{"compound": "MgCd₂ZnO₄", "space_group": "P3m1, #156", "method": "HSEsol", "theoretical energy gap [eV]": 1.40}